Calculated properties

Within r2SCAN+rVV10, K2AcSbTe4 (P2/m) is found to have an electrons per atom (filled shells, K 3p) of 6.0, a band centre from the valence band top (filled shells, K 3p) of -13.59 eV, an electrons per atom (filled shells, Ac 6d) of 1.9, an electrons per atom (filled shells, Ac 5f) of 0.4, a band centre from the valence band top (filled shells, Ac 5f) of -2.26 eV and an electrons per atom (filled shells, Sb 5s) of 2.0.
C8H18N4O5 (C2, #5) was studied in r2SCAN+rVV10, where its electrons per atom (filled shells, C 2p) equals 2.6, its band centre from the valence band top (filled shells, C 2p) equals -5.82 eV, its electrons per atom (filled shells, H 1s) equals 0.6, its band centre from the valence band top (filled shells, H 1s) equals -6.43 eV, its electrons per atom (filled shells, O 2p) equals 4.6 and its band centre from the valence band top (filled shells, O 2p) equals -4.05 eV.